Formula	Space group	System	Functional	Surface energy per unit area [J/m^2]
RbSrCl2Br	No. 127	(100) slab, 11.4 Å thin film	DFT (PBEsol)	0.23